gaseous HfF, name: hafnium monofluoride by ωB97M-V//ωB97X-D3(BJ) (remark: more diffuse functions might bind the anion more; the ion is at best metastable) -> anion relaxation energy (E_relaxed − E_neutral geometry) 0.00 eV
corundum (Al₂O₃), Ruᵢ, charge +2, atom: O with 4 Al at 1.89 to 2.07 Å and 1 Ru at 2.05 Å, 2.0 Å from the defect by HSE06 ΔSCF on r2SCAN geometries (remark: such values missed their lab check) -> ΔE_B(O 1s) relative to the perfect crystal 1.28 eV
pair of neutral Pd and Pb atoms in vacuum, state: lowest found, energy reference: free atoms by scalar-relativistic Hartree-Fock (remark: not checked against measurements) -> interaction energy at a separation of 0.4 Å 8375.0 eV, interaction energy at a separation of 0.45 Å 5854.8 eV, interaction energy at a separation of 0.5 Å 4228.3 eV, interaction energy at a separation of 0.6 Å 2367.9 eV, interaction energy at a separation of 0.7 Å 1373.4 eV, interaction energy at a separation of 0.8 Å 815.9 eV
pair of neutral Sr and Tc atoms in vacuum, state: lowest found, energy reference: free atoms by scalar-relativistic MP2 (remark: not checked against measurements) -> interaction energy at a separation of 1.8 Å 3.274 eV, interaction energy at a separation of 2.4 Å 0.365 eV
reaction Mo(C₄H₆)(CO)₂(g) → Mo(C₄H₆)(CO)(g) + CO(g), ligand: butadiene by ωB97M-V//ωB97X-D3(BJ) (remark: not checked against measurements; far from the other functionals) -> ΔE_diss(0 K) 1.73 eV
surface reaction TiF₂(ads) → TiF(ads) + F(ads) on C49-TiSi₂(021) with Si termination (lattice parameters a < c < b) by RPBE//rev-vdW-DF2 (remark: this method puts whole depositions too far uphill; the surface itself rearranges) -> ΔE_r (each adsorbed species calculated separately) -0.10 eV
Cr(CO)₆ on clean RuAl(110), non-dissociative adsorption, θ = 1.00 nm⁻² by r2SCAN+rVV10 (remark: this method missed its lab check; at best metastable, as a reacted form is lower in r2SCAN+rVV10) -> E_ad (negative values indicate attraction to the surface) -3.56 eV
hafnium zirconium oxide (HfZrO₄) (No. 7), Ti(Hf), polar orthorhombic phase, alternating Hf/Zr (001) layers, charge state -1, S = 1/2, approximately C1 symmetry by DD-PBE0 on HSE06 geometries -> total spin population on the Hf atoms 0.00 electrons, total spin population on the O atoms 0.07 electrons, total spin population on the Ti atoms 0.90 electrons, total spin population on the Zr atoms 0.02 electrons
an adatom of Cl on free-standing monolayer GaS by rev-vdW-DF2 (remark: not checked against measurements) -> E^f[D^0] with Cl₂(g) as the reservoir 0.15 eV
gas-phase reaction Ru(dmbd)(CO)2 + SiH3NHSiH3 → RuH(N(SiH3)2)(dmbd)(CO)2, second reactant: a molecular model of an imide bridge; surface modeled: silicon nitride; dmbd: 2,3-dimethylbutadiene by PW6B95-D3(BJ)//ωB97X-D3(BJ) (remark: not checked against measurements; the new group bends back onto the metal, which a surface may not allow) -> Δ_rH(298 K) -8.6 kJ/mol
sublimation 1/2 Ti2(C10H15N)2(NMe2)4(s) → TiC14H27N3(g) (C10H15N has SMILES [N-2]C12CC3CC(CC(C3)C1)C2), molecular crystal, space group P21/c, Z = 2 in the primitive cell by PBE0-D4//rev-vdW-DF2 (remark: the same calculation in rev-vdW-DF2 missed its lab check on differences between like compounds) -> static-lattice sublimation energy 278.7 kJ/mol, estimated sublimation enthalpy ΔH_sub at 298 K (static ΔE_sub − 2RT) 273.8 kJ/mol
vacant O site in amorphous In–Ga–Zn oxide (In:Ga:Zn = 1:1:2), N = 162 atoms, sample 3 by HISS (remark: a learned potential made the glass; not checked against measurements) -> percolation barrier for migration, referenced to the deepest site, charge +2 1.90 eV
monoclinic Ga₂O₃, nearest-neighbor C(O)–F(O) pair, charge 0, spin 1/2, on the O site with 3 Ga at a mean 1.91 Å and the O site with 3 Ga at a mean 1.87 Å, about C1 symmetry, nucleus: Ga with 1 C at 1.88 Å and 3 O at 1.92 to 1.99 Å, 1.88 Å from the atom with the most spin by HSE06 hybrid DFT (remark: this charge is never the stable one; the isotropic part lacks core polarization) -> ⁶⁹Ga A-tensor eigenvalue of least magnitude -234 MHz, intermediate-magnitude principal value of the ⁶⁹Ga hyperfine tensor -253 MHz, largest-magnitude principal value of the ⁶⁹Ga hyperfine tensor -258 MHz
vanadium- and nitrogen-doped tetragonal HfO₂ (space group P42/nmc) with V on 6.25% of the cation sites and N on 3.12% of the anion sites, zero pressure, one Hf₃₀V₂O₆₂N₂ SQS by HSE06 hybrid DFT (remark: not checked against measurements; the tetragonal cell is distorted, and is tetragonal only on average) -> smallest of the three pseudocubic lattice parameters 5.056 angstrom, middle pseudocubic lattice parameter 5.057 angstrom, longest pseudocubic lattice constant 5.212 angstrom
Σ3 (110) twist grain boundary in fcc Ir by DFT (PBEsol) (remark: not checked against measurements; the cut leaves faces that lie above the crystal's plain ones) -> work of separation per unit area 5.70 J m-2
nickel silicide (NiSi) (No. 62), (201)-oriented surface, outer planes as cut: Si/Ni/Si/Ni at depths of 0.0/0.4/0.5/0.6 Å, axes: 5.2 × 3.4 × 5.6 Å by optB88-vdW//rev-vdW-DF2 (remark: not checked against measurements) -> E_surf 2.19 J m-2